Computed values

TiCoAl in I4mm, (100) surface, 8.5 Å film by PBEsol → D(E) averaged from about 0.2 eV below to about 0.2 eV above EF 0.957 states/eV per atom